Calculations on the insertion reaction WBr5 + SiCl2 → W(SiBrCl2)Br4 in the gas phase with ωB97X-D3(BJ) (remark: the bond is only partly broken in the product) yield a W···Br distance for the cleaved bond in the product of 2.83 Å, a Mayer bond order (MBO) of the cleaved W–Br bond in the product of 0.38, a r(W–Si) for the bond formed in the product of 2.50 Å, a product Mayer bond order for the newly created W–Si bond of 0.86, a r(Si–Br) for the bond formed in the product of 2.25 Å and a product Mayer bond order for the newly created Si–Br bond of 0.99.
With r2SCAN+rVV10, we obtain for La,W-codoped polar orthorhombic ZrO2 (Pca2₁) with 12.5% La and 6.25% W on the cation sites (fully relaxed, one Zr26La4W2O64 special quasirandom structure (SQS), single-domain, x_1 along the long axis and x_3 along P, with P referenced to fluorite) a clamped-ion piezoelectric constant e33 of 0.59 C m⁻², an internal-strain contribution to the piezoelectric constant e33 of -2.65 C m⁻² and a C33 (clamped-ion) of 406 GPa.
With r²SCAN, we obtain for a Zn atom (bonded to 3 O and 1 H; to 4 O without the defect; 2.00 Å from the defect) at an O vacancy holding one H (charge +1; as H on metal; the missing O was bonded to 4 Zn; nearest metals Zn at 1.8 Å, Zn at 1.8 Å, Zn at 2.0 Å, Zn at 2.4 Å and Zn at 3.1 Å) in amorphous In-Zn oxide (In:Zn = 1:2) (remark: such values missed their lab check; a learned potential made the glass) a ⁶⁷Zn quadrupole coupling constant (C_Q) of 46.6 MHz and an electric field gradient asymmetry parameter of 0.61.
Calculations on a Ga atom (bonded to 4 O; 3.67 Å from the defect) at an O vacancy (charge 0; the missing O was bonded to 1 In and 2 Ga; nearest metals In at 1.6 Å, Ga at 1.7 Å, Ga at 2.4 Å, Ga at 3.2 Å and Ga at 3.7 Å) in amorphous InGaO_x (In/Ga = 1/2) with LAK on r2SCAN geometries (remark: such values missed their lab check; a learned potential made the glass) yield a quadrupole interaction constant C_Q of the ⁷¹Ga nucleus of 14.2 MHz.